Computed values

According to PBEsol on HSE06 geometries, N on O's site next to Na on Mg's site in MgO (space group Fm-3m) (charge +3, spin 1/2, about C1 symmetry) has a total spin population on the Mg atoms of 0.05 electrons, a total spin population on the N atoms of 0.48 electrons, a total spin population on the Na atoms of 0.00 electrons and a total spin population on the O atoms of 0.47 electrons.